DFT results

orthorhombic NH₄CdPO₄·H₂O in No. 62 was studied in r2SCAN and r2SCAN+rVV10 (remark: has imaginary modes), where its high-frequency dielectric constant ε_∞ equals 2.65, its refractive index equals 1.63, its optical anisotropy Δn equals 0.037, its normal-incidence reflectivity from ε_∞ equals 0.057, its electronic polarizability equals 10.7 Å³ per formula unit and its frequency of the highest polar LO mode equals 3534 cm⁻¹.